Simulation summary

Crystal  Space group  Functional  Remark  Formation energy per atom [eV per atom]
tetragonal V<sub>4</sub>Os<sub>3</sub>Co  No. 123  SevenNet-0 (machine-learned potential)  -  -0.27
Pb3S2Se  P63/mmc  r²SCAN  -  -0.57
orthorhombic MgHg<sub>2</sub>Pb<sub>2</sub>Te<sub>5</sub>  No. 44  SCAN  doubtful: it includes the strain energy of another functional's geometry  -0.30
monoclinic C<sub>7</sub>H<sub>6</sub>N<sub>2</sub>S<sub>8</sub>  No. 5  rVV10  -  0.10